Calculated properties

When scandium monocarbide (space group I4/mmm, #139) is calculated with r2SCAN, the magnetic moment is 0.00 Bohr magnetons per atom.